DFT results

Task: estimate the PBEsol result for the Ga_Zn defect in Mg5Zn (space group R32) (1 of 8 replaced).
Answer: substitutional energy -0.24 eV

Task: estimate the r²SCAN result for Sb substituting for Bi in Ti6ZnBi (space group Pm-3) (1 in 4).
Answer: substitutional energy -1.16 eV

Task: estimate the HSE06 result for Zn substituting for Al (site 5 of 5) in Al5P4Sb (space group Cm) (1 in 25) (remark: doubtful: it includes the strain energy of another functional's geometry).
Answer: substitutional energy 0.87 eV

Q: What does r²SCAN give for the Ni_Cu defect in CuGaHg2Te4 (space group I-42m) (1 of 4 replaced)?
A: The substitutional energy is 0.48 eV.

Task: estimate the PBEsol result for the Si_Al defect in D03 AlCu3 (1 of 8 replaced) (remark: doubtful).
Answer: substitutional energy 0.43 eV

Q: What does PBEsol give for the Pb_Cu defect in T′-phase lanthanum copper oxide (1 of 5 replaced)?
A: The substitutional energy is -0.17 eV.

Task: estimate the PBEsol result for the Al_Cd defect (next to 4 S) in Cd3Pb3S4Se2 (space group Cm) (1 of 9 replaced).
Answer: substitutional energy -0.49 eV

Task: estimate the PBEsol result for the Al_Sc defect (site 3 of 4) in N8Sc7Y (space group Pmmm) (1 of 14 replaced).
Answer: substitutional energy 2.52 eV

Q: What does PBEsol give for the Sb_Bi defect in BiIn2Pt9 (space group P4/mmm) (1 of 4 replaced)?
A: The substitutional energy is -0.70 eV.

Q: What does HSE06 give for the Ge_Ga defect in Al2As4BGa (space group R3m) (1 of 4 replaced) (remark: doubtful: it includes the strain energy of another functional's geometry)?
A: The substitutional energy is 1.80 eV.

Task: estimate the optB88-vdW result for the Re_Li defect in ferroelectric lithium metatantalate (space group R3c) (1 of 8 replaced) (remark: doubtful: it includes the strain energy of another functional's geometry).
Answer: substitutional energy 5.49 eV

Q: What does HSE06 give for the Co_Ir defect in diiridium trisulfide (Ir2S3) (space group Pbcn) (1 of 16 replaced)?
A: The substitutional energy is 0.32 eV.

Task: estimate the PBEsol result for the Zn_Pd defect (next to 4 Pd and 8 Pt) in IrPd3Pt4 (space group C2/m) (1 of 12 replaced).
Answer: substitutional energy -1.23 eV

Task: estimate the PBEsol result for the Nb_Mo defect in Cr3Si-type Mo3Pt (1 of 24 replaced).
Answer: substitutional energy -0.47 eV

Q: What does PBEsol give for the I_Se defect (site 1 of 2) in AsSe3Y4 (space group Cmmm) (1 of 12 replaced)?
A: The substitutional energy is 2.08 eV.

Task: estimate the MACE-MPA-0 (machine-learned potential) result for the Cu_Mn defect (site 2 of 4) in Mn8Nb3W (space group P3m1) (1 of 24 replaced) (remark: doubtful: the cells may differ in a second way, such as a distortion that only some of them made, so their differences needn't come from the stated change).
Answer: substitutional energy 0.92 eV

Task: estimate the HSE06 result for the Sb_P defect in NaCl-type indium monophosphide (1 of 16 replaced).
Answer: substitutional energy 0.47 eV

Task: estimate the MACE-MPA-0 (machine-learned potential) result for the Ge_Al defect in Al4Fe2Sc (space group I4/mmm) (1 of 16 replaced).
Answer: substitutional energy 0.01 eV

Task: estimate the r2SCAN+SOC result for the Zr_Y defect (next to 1 Sc, 8 Y and 4 Zn) in ScY2Zn (space group P4mm) (1 of 16 replaced) (remark: doubtful: it includes the strain energy of another functional's geometry).
Answer: substitutional energy 0.52 eV

Q: What does LDA give for the Au_Cu defect in Al3Cu2Ni (space group P4/mmm) (1 of 8 replaced) (remark: doubtful: it includes the strain energy of another functional's geometry)?
A: The substitutional energy is -0.07 eV.

Q: What does r²SCAN give for the Cu_Ti defect in cubic strontium titanium trioxide (space group Pm-3m) (1 of 7 replaced)?
A: The substitutional energy is 10.21 eV.

Task: estimate the r²SCAN result for the W_Pd defect in AlPd (space group P213) (1 of 16 replaced).
Answer: substitutional energy 3.51 eV

Q: What does PET-OMat-S+D3(BJ) (machine-learned potential) give for the As_Ge defect in GeI2La2 (space group R-3m) (1 of 7 replaced)?
A: The substitutional energy is -1.73 eV.

Q: What does r²SCAN give for the Ba_K defect in potassium metatantalate (KTaO3) (space group C2/c) (1 of 8 replaced)?
A: The substitutional energy is -1.14 eV.